DFT results

Crystal & Space group & Theory & Energy of formation [eV/atom] \\
\hline
Ti4CN3 & Cmmm & PET-MAD-S 1.6 (machine-learned potential) & -1.8 \\
CaMg5As4 & P-3m1 & PBEsol & -0.8 \\
Hf3ZrC2 & R-3m & PET-MAD-S 1.6 (machine-learned potential) & -0.7 \\
KLiSn4Br10 & I422 & PBEsol & -1.1 \\
Ba2SiSe2S2 & P21/m & HSE06 & -1.7 \\
Sc2S2Te & I4/mmm & PBEsol & -1.4 \\
BaCa3Pd6Cu2 & R3m & r2SCAN+rVV10 & -0.6 \\
Fe4IrPdSi2 & P-4m2 & PBEsol & -0.3 \\